Simulation summary

When a Ti-for-Hf substitution neighboring a Hf-site vacancy in HfO2 [Pca21] (energetically preferred configuration in each charge state) is calculated with r²SCAN (remark: not checked against measurements), the ΔV_rel (q = -2, EF = EV) is 2.4 Å^3, the relaxation volume in charge state -2 with the Fermi level at the conduction band minimum is -1.1 Å^3, the gradient of formation energy against tensile biaxial strain, (001) plane, charge -2, p-type limit (EF at VBM) is 86 meV/% and the ∂E_form/∂ε for [100] uniaxial loading with free lateral relaxation, tensile strain positive, charge -2, Fermi energy at the VBM is 103 meV/%.
We ran HSE06 on a N-for-C substitution neighboring a F interstitial defect in 4H-CSi [P63mc] (energetically preferred configuration in each charge state) (remark: not checked against measurements) and found that its relaxation volume ΔV_rel of the 0 charge state is 5.7 Å^3, its biaxial strain coefficient of the formation energy, (001) plane, tensile strain positive, charge state q = 0 is -156 meV/%, its rate of change of the formation energy with uniaxial-stress tensile strain along [100], q = 0, lowest value over orientations is -67 meV/% and its dE_f/dε for uniaxial stress ∥ [100] (ε > 0 in tension, q = 0, max. over orientations) is -59 meV/%.